Formula & Symmetry & Case & Method & Computed band gap [eV] \\
\hline
Ba5Ga & #123 & - & HISS & 0.00 \\
RbTl2NbSe4 & #121 & at 1 GPa & WC & 1.91 \\